Bi₂MgTe₄ [R-3m, #166] / PET-MAD-S 1.6+D3(BJ) (machine-learned potential) / min. optical phonon freq. at Γ (imag. as negative) 29.31 cm-1
In5PSb4 [I-4] / HSE06 hybrid DFT / computed lowest direct bandgap 0.412 eV
C54 TiSi2 [Fddd], +2.4% uniaxial strain along [100], other dimensions held / MACE-MPA-0 (machine-learned potential) / total energy per atom referenced to zero strain 6.288 meV/atom / uniaxial stress (+ tensile, − compressive) 5.952 GPa
Ag2SbOF5 [Imm2] / GGA-PBEsol / min. optical phonon freq. at Γ (imag. as negative) -29.93 cm-1